DFT results

Bi$_{16}$Ge$_{16}$RuTe$_{47}$ (space group P1) by r2SCAN+rVV10 → crystallographic density D$_{x}$ 6.59 g/cm³, energy above the convex hull of competing phases 50 meV per atom, cohesion energy 3.02 eV per atom, total density of states (TDOS) at E$_{F}$ 0.14 per eV per atom
BeCd$_{4}$Te$_{5}$ (space group I$\bar{4}$) by r²SCAN → crystallographic density D$_{x}$ 5.66 g/cm³, energy above the convex hull of competing phases 14 meV per atom, cohesion energy 2.48 eV per atom
Hf32C31 (space group Pm-3m), no spin by r²SCAN → crystallographic density D$_{x}$ 12.64 g/cm³, cohesion energy 8.10 eV per atom, total density of states (TDOS) at E$_{F}$ 0.123 per eV per atom
Al$_{6}$Ge$_{5}$ (space group R$\bar{3}$c) by r²SCAN → crystallographic density D$_{x}$ 3.95 g/cm³, energy above the convex hull of competing phases 45 meV per atom, cohesion energy 3.68 eV per atom
Cd15Be8RuO24 (space group P1) by r2SCANh → crystallographic density D$_{x}$ 6.50 g/cm³, energy above the convex hull of competing phases 127 meV per atom
SrY2O4 (space group Pnma) by r²SCAN → crystallographic density D$_{x}$ 5.35 g/cm³, energy above the convex hull of competing phases -11 meV per atom, cohesion energy 6.68 eV per atom [lab value: density = 5.28 g/cm³ (ceramic, 298 K, bulk density of sintered sample, 98.8% dense)]
NaCl-type SeSn by r2SCAN+rVV10 → crystallographic density D$_{x}$ 6.14 g/cm³, cohesion energy 3.50 eV per atom, total density of states (TDOS) at E$_{F}$ 0.012 per eV per atom [lab value: SeSn (Pnma): cohesive energy = 619 kJ/mol (heats of formation); SeSn (orthorhombic distorted rock salt, Pnma): density = 6.18 g/cm³ (300 K)]
KCuZrSe3 (space group Cmcm) by r²SCAN → crystallographic density D$_{x}$ 4.90 g/cm³, energy above the convex hull of competing phases -57 meV per atom, cohesion energy 4.33 eV per atom
Al$_{2}$B$_{8}$Ba$_{4}$Cl$_{3}$NaO$_{18}$ (space group P4$_{2}$nm) by r²SCAN → crystallographic density D$_{x}$ 3.66 g/cm³, energy above the convex hull of competing phases -14 meV per atom, cohesion energy 6.28 eV per atom
Mg2TiO4 (space group P4122) by r²SCAN → crystallographic density D$_{x}$ 3.55 g/cm³, energy above the convex hull of competing phases 5 meV per atom, cohesion energy 5.94 eV per atom [lab value: density = 3.52 g/cm³ (tetragonal)]
CuIn$_{5}$Rh$_{6}$ (space group Cmmm) by r²SCAN → crystallographic density D$_{x}$ 10.98 g/cm³, energy above the convex hull of competing phases -15 meV per atom, cohesion energy 4.49 eV per atom, total density of states (TDOS) at E$_{F}$ 0.21 per eV per atom
Ca24Co5RhO36 (space group P-3) by r2SCAN+U → crystallographic density D$_{x}$ 4.01 g/cm³, energy above the convex hull of competing phases 23 meV per atom
SrSi2O5 (space group Cmce) by r²SCAN → crystallographic density D$_{x}$ 4.53 g/cm³, cohesion energy 6.23 eV per atom
Cl$_{8}$LiNb$_{3}$ (space group Cmce) by r²SCAN → crystallographic density D$_{x}$ 3.27 g/cm³, energy above the convex hull of competing phases -2 meV per atom, cohesion energy 4.24 eV per atom
Mg$_{6}$SSe$_{5}$ (space group C2/m) by r2SCAN+rVV10 → crystallographic density D$_{x}$ 4.00 g/cm³, energy above the convex hull of competing phases 6 meV per atom, cohesion energy 3.79 eV per atom
NiO$_{2}$Rb$_{2}$ (space group I4/mmm) by r2SCAN+rVV10 → crystallographic density D$_{x}$ 3.96 g/cm³, energy above the convex hull of competing phases -22 meV per atom, cohesion energy 3.78 eV per atom